Computed values

NiSi (Pnma), Pt-H pair (Pt on Ni's site and interstitial H), MnP type structure, 96-site supercell, 3.38 Å apart, sharing 1 host neighbour, H beside 3 Ni and 2 Si by r²SCAN -> minimum H-Ni distance 1.66 Å